{"compound": "triclinic Ag₃BiTe₄(011) surface", "space_group": "P-1", "method": "r2SCAN+rVV10", "E_surf [J/m^2]": 0.4}
{"compound": "AgMgGaSe3", "space_group": "Cm", "system": "(51-2) surface", "method": "r2SCAN", "E_surf [J/m^2]": 0.4}
{"compound": "orthorhombic Bi₂Se₅Sr₂", "space_group": "Pnma", "method": "r2SCAN+rVV10", "bulk modulus K [GPa]": 39}
{"compound": "monoclinic Ag₅CdMg₂", "space_group": "C2/m", "method": "r2SCAN+rVV10", "remark": "55% if the elements aren't told apart", "Wulff area ratio A_{hkl}/A_total for the dominant form [%]": 29}
{"compound": "monoclinic MgSn₃Sr₃(20-1) surface", "space_group": "C2/m", "method": "r2SCAN", "remark": "on (20−1), N next to Sr, H to Sn and Sr", "r²SCAN barrier height ΔE‡ for dissociating adsorbed NH₃ [eV]": 1.06, "r2SCAN NH₃(g) dissociative chemisorption barrier [eV]": 0.27, "E_TS for NH₃ dissociation in r2SCAN [eV]": 0.272}
{"compound": "Ca2Co2O5", "space_group": "Pbcm", "method": "r2SCAN+U", "formation energy [eV/atom]": -2.1}
{"compound": "orthorhombic RuSi₂(110) surface", "space_group": "Cmce", "method": "r2SCAN", "E_surf [J/m^2]": 1.6}
{"compound": "orthorhombic In₁₂O₂₈ReV₃", "space_group": "Imm2", "method": "r2SCANh", "volume [Å3/atom]": 12}
{"compound": "orthorhombic BiLaS₃", "space_group": "Pnma", "method": "HSE06", "theoretical E_g (direct) [eV]": 2.28, "theoretical E_g (with SOC) [eV]": 1.70}
{"compound": "Ag2MgGeS4", "space_group": "I-4", "method": "HSE06", "theoretical E_g (direct) [eV]": 2.43, "theoretical E_g (with SOC) [eV]": 2.42}
{"compound": "Cu4TiSe4", "space_group": "I-42m", "method": "r2SCAN+rVV10", "shear elastic modulus [GPa]": 33, "Young's modulus E [GPa]": 85}
{"compound": "ilmenite-type MgO₃Sn(01-12) surface", "space_group": "R-3", "method": "the study of adsorption in HSE06+D4 (starting from r2SCAN's structures)", "adsorption energy ΔE_H calculated with HSE06+D4 [eV]": -0.78}
{"compound": "rhombohedral CNTh₂", "space_group": "R-3m", "method": "PBEsol", "area-weighted mean surface energy from the Wulff construction [J/m^2]": 1.011, "Wulff area ratio A_{hkl}/A_total for the dominant form [%]": 94, "flatness of the minimum-surface-energy crystal shape": 1.03, "crystal elongation from the Wulff construction": 1, "Wulff shape sphericity Ψ": 0.82, "ΔE_f (5 nm particle) [eV/atom]": -0.813}
{"compound": "orthorhombic AsSZr(010) surface", "space_group": "Immm", "method": "r2SCAN+rVV10", "E_surf [J/m^2]": 1.0}
{"compound": "orthorhombic Cu₂K₂Te₄Zr", "space_group": "Fmm2", "method": "DD-r2SCANH with spin-orbit coupling", "lowest direct band-to-band transition energy minus band gap in DD-r2SCANH [eV]": 0.00}
{"compound": "triclinic Bi₁₅LuO₄₀Zr₈", "space_group": "P1", "method": "r2SCANh", "theoretical E_g (with SOC) [eV]": 2.83, "density [g/cm3]": 9.15, "E_hull (compound itself excluded from the hull) [meV/atom]": 60}